Calculated properties

| compound | space group | system | functional | work function [eV] |
|---|---|---|---|---|
| tetragonal H2 Li2 Pd1 | #139 | (001) surface plane | r2SCAN meta-GGA | 2.01 |